{"formula": "the transition state for diffusion of F into the Ir(111) surface", "case": "the most weakly bound atom of an adsorbed layer of 5.2 F atoms/nm² (3 per cell), with the others left on the surface, between its most stable site on the surface and that 2.15 to 4.3 Å deep", "xc": "rev-vdW-DF2", "remark": "the saddle leads to a state with a displaced host atom; the saddle leads to a state with another adatom moved", "height h of F above the top atoms of the bare surface [Å]": -3.37, "shortest d(F–Ir) [Å]": 2.02, "nearest-neighbor F–F distance between this atom and the rest of the layer [Å]": 6.08, "Bader effective charge of F [e]": -0.63}
{"formula": "Ge4SeS3", "sg": "P-1", "case": "Nb on Ge's site, an ordered alloy, on the 2i site with 3 S neighbours at a mean 2.44 Å", "xc": "HSE06", "remark": "a charge may not be stable", "highest stable charge q [e]": 2, "q_min (lowest stable charge state) [e]": -2}
{"formula": "the product complex of the gas-phase abstraction Ru(dmbd)(CO)3 + O → Ru(CH3C(CH2)C(CH2)CH2)(CO)3 + OH", "case": "triplet; dmbd: 2,3-dimethylbutadiene", "xc": "ωB97X-D3(BJ)", "entropy change from the isolated reactants at 298 K and 1 bar [J/(mol K)]": -98.8, "internuclear distance R(Ru–O) of the additional bond between the two reactant fragments [Å]": 2.02, "MBO(Ru–O) for the additional bond between reactants 1 and 2": 0.82, "sum of Hirshfeld atomic charges Σq over the fragment from reactant 1 [e]": 0.43, "net unpaired spin population on the atoms from the first reactant": 1.93}
{"formula": "amorphous Ta3N5", "case": "reaction Ta-N + H2S → Ta-SH + H-N of one molecule with one Ta-N bond, at one 2.09 Å bond picked as typical, with the attacked Ta bonded to 5 N, and the leaving N to 4 Ta at angles of 97°, 99° and 148° to the bond", "xc": "rev-vdW-DF2 on r²SCAN+rVV10 geometries", "remark": "not checked against measurements; a learned potential made the glass; other bonds change too; the search is unsure in glasses with a metal", "pre-reactive complex energy relative to the separated reactants (free molecule and empty glass) [eV]": 1.43}